KSr2BiF8 (space group No. 139), (112) surface plane by r²SCAN -> surface energy 0.36 J m⁻²
CdTi(BO3)2 (space group R-3) by HSE -> Nv*K* (electrons, HSE06) 2.6, me* (HSE06, lightest direction) 2.59 m₀, HSE06 conduction-band effective mass in the heavy-mass direction 3.34 m₀, min[E_CB2(k) − E_CB1(k)] for k near the CBM (HSE06) 0.10 eV, assured HSE06 conduction-band complexity factor 2.6, assured m*_DOS,e (HSE06) 5.17 m₀